Calculated properties

gaseous SnF2(NH2)2⁺, doublet, cation of: diamidodifluorotin by ωB97X-D3(BJ) → θ(N–Sn–N) 107 °